crystal	case	theory	minimum interatomic separation between V and C [angstrom]
gaseous VMe3⁺	quartet, rearranged, cation of: trimethylvanadium	ωB97X-D3(BJ)	2.023